Simulation summary

| compound | functional | shortest C-Ru distance (adsorbate C, surface Ru) [Å] | longest carbon-carbon bond length in the adsorbate [Å] | d(C–H) in the adsorbate [Å] |
|---|---|---|---|---|
| cyclo[CCHCHCHCH] adsorbed on Ru(10-15) | rev-vdW-DF2 | 2.02 | 1.47 | 1.09 |